When the reaction HfCp2Me2 → Hf(C5H5)Me2* + C5H5* (HfCp2Me2 = bis(cyclopentadienyl)dimethylhafnium) on bare Ru(0001) (1.01 nm² cell, gas at 10 Pa) is calculated with transition-state theory on rev-vdW-DF2//r2SCAN+rVV10 (remark: this method missed its lab check on sticking probabilities; a higher saddle may lie on the way; crowded by its periodic images), the log10 of the net rate per site in s⁻¹, ignoring competing reactions (150 °C) is 4.1, the log10 of the net rate per site in s⁻¹, ignoring competing reactions (250 °C) is 4.1, the log10 of the net rate per site in s⁻¹, ignoring competing reactions (350 °C) is 4.1 and the log10 of the net rate per site in s⁻¹, ignoring competing reactions (450 °C) is 4.0.
When the reaction [C6H4N3]* + Ru(tmm)(CO)3 → [C6H4N3]Ru(tmm)(CO)2* + CO (Ru(tmm)(CO)3 = tricarbonyl(trimethylenemethane)ruthenium) at a full inhibitor layer of benzotriazole (bound by benzotriazole + OH* → C6H4N3* + H2O; 2.1 per nm²), less one molecule per cell, on OH-terminated amorphous SiO$_{2}$ (4.1 OH nm⁻²) (1.45 nm² cell, gas at 10 Pa) is calculated with transition-state theory on r2SCAN+rVV10 (remark: not checked against measurements; a lower path may exist; an unconfirmed saddle; one patch of a glass that a learned potential made; the reference layer relaxed to a lower form; the slab has a lower form; with estimated vibrations), the log10 of the net rate per site in s⁻¹, ignoring competing reactions (150 °C) is -18.6, the log10 of the net rate per site in s⁻¹, ignoring competing reactions (250 °C) is -15.2 and the log10 of the net rate per site in s⁻¹, ignoring competing reactions (350 °C) is -12.9.
When the reaction [C2H5O]* + Hf(NEtMe)4 → NEtMe* + [C2H5O]Hf(NEtMe)3 (Hf(NEtMe)4 = tetrakis(ethylmethylamido)hafnium) at a full inhibitor layer of ethanol (bound by EtOH → C2H5O* + ½ H2; 6.7 per nm²) on clean (110) surface of tungsten (1.48 nm² cell, gas at 10 Pa) is calculated with transition-state theory on optB88-vdW//r2SCAN+rVV10 (remark: not checked against measurements; a structure isn't fully relaxed; an inhibitor lifts off the surface, over an unknown barrier; from a constrained structure, not a true saddle; the final products' energy is unknown; with estimated vibrations), the log10 of the net rate per site in s⁻¹, ignoring competing reactions (150 °C) is -54.0, the log10 of the net rate per site in s⁻¹, ignoring competing reactions (250 °C) is -45.1 and the log10 of the net rate per site in s⁻¹, ignoring competing reactions (350 °C) is -39.0.
When the reaction SiMe3(NMe2) → SiMe3* + NMe2* (SiMe3(NMe2) = (dimethylamino)trimethylsilane) on a-HfO$_{2}$ (F coverage: 6.7 nm⁻²) (1.19 nm² cell, gas at 10 Pa) is calculated with transition-state theory on optB88-vdW//r2SCAN+rVV10 (remark: r2SCAN+rVV10 missed its lab check on sticking probabilities; a lower path may exist; one patch of a glass that a learned potential made; the product can fall back, so it assumes a further step that takes 1 s; the slab has a lower form; with estimated vibrations), the log10 of the net rate per site in s⁻¹, ignoring competing reactions (150 °C) is -5.4, the log10 of the net rate per site in s⁻¹, ignoring competing reactions (250 °C) is -4.7, the log10 of the net rate per site in s⁻¹, ignoring competing reactions (350 °C) is -6.4 and the log10 of the net rate per site in s⁻¹, ignoring competing reactions (450 °C) is -7.7.
When the reaction NH2* + benzaldehyde → N=C7H6* + H2O on a-Si$_{3}$N$_{4}$ with 4.3 NH$_{2}$/nm² and 4.3 NH/nm² (1.16 nm² cell, gas at 10 Pa) is calculated with transition-state theory on r2SCAN+rVV10 (remark: this method missed its lab check on sticking probabilities; its edge-sharing tetrahedra may be unusually reactive; one patch of a glass that a learned potential made; the saddle may be that of another motion; the slab has a lower form; with estimated vibrations), the log10 of the net rate per site in s⁻¹, ignoring competing reactions (150 °C) is -13.0, the log10 of the net rate per site in s⁻¹, ignoring competing reactions (250 °C) is -11.2, the log10 of the net rate per site in s⁻¹, ignoring competing reactions (350 °C) is -9.9 and the log10 of the net rate per site in s⁻¹, ignoring competing reactions (450 °C) is -8.9.
When the reaction [C6H5O]* + MoO2Cl2 → Cl* + [C6H5O]MoO2Cl at a full inhibitor layer of phenol (bound by phenol + OH* → C6H5O* + H2O; 3.6 per nm²), less one molecule per cell, on OH-terminated amorphous Al$_{2}$O$_{3}$ (7.2 OH nm⁻²) (1.11 nm² cell, gas at 10 Pa) is calculated with transition-state theory on r2SCAN+rVV10 (remark: not checked against measurements; from a constrained structure, not a true saddle; one patch of a glass that a learned potential made; the slab has a lower form; the top may be a constrained point on the way into the layer; with estimated vibrations), the log10 of the net rate per site in s⁻¹, ignoring competing reactions (250 °C) is -0.9, the log10 of the net rate per site in s⁻¹, ignoring competing reactions (400 °C) is -0.8 and the log10 of the net rate per site in s⁻¹, ignoring competing reactions (550 °C) is -0.8.